First-principles data

α-cristobalite SiO2(101) with 4.9 single silanols per nm², band of the C-C stretch of CH3 bonded to C (mixed with the C-C stretch of CH bonded to two C and Ru; the higher in wavenumber of 2 such; one mode per cell) at the reacting site after the step O-H* + Ru(EtCp)(dmpd) → O-Ru(dmpd)* + EtCpH (dmpd = 2,4-dimethylpentadienyl), 1.6 nm² cell
functional: r²SCAN+rVV10
remark: not checked against measurements; the product may have lower forms
absolute IR intensity A per cell (E-field perpendicular to the surface): 1.0 km/mol